Simulation summary

Within r2SCAN meta-GGA, trigonal CdGa2I2Br6 [P-3] is found to have a DOS effective mass of electrons mde of 0.35 m_0, a minimum directional electron effective mass of 0.31 m_0, an electron effective mass in the heaviest direction of 0.39 m_0, an interband spacing to the next-higher band at the electron band edge of 1.21 eV, a hole density-of-states effective mass of 4.89 m_0 and a lowest hole effective mass in any crystal direction of 1.80 m_0. demartinite (K2SiF6) was studied in r2SCAN, for one domain at 0 K, where its magnitude of d33 along [001] equals 0.7 pC/N. orthorhombic SrMgSi [Pnma] was studied in HSE06 hybrid DFT, where its theoretical direct band gap equals 0.38 eV. Experimentally, BeF2 (amorphous, vitreous) has a density of 2 g/cm³. Within r2SCAN+U, rutile-type BeF2 [P42/mnm] (no spin) is found to have a ρ of 3.46 g/cm^3.